Simulation summary

Calculations on diffusion of Al along the Ru(0001)–TiN(111) coincidence boundary, TiN being Ti-terminated (16:13 supercell match, relative rotation 13.9°, with the strain (0.3% and 0.3%) applied to TiN) with DFT (PBEsol) (remark: the same calculation in r2SCAN missed its lab check; an idealized interface) yield an E(substitutional Al) − E(most stable Al state there) of 0.00 eV and a relative energy of the substitutional Al–vacancy pair on Ru sites, referenced to the most stable Al state there of 1.68 eV.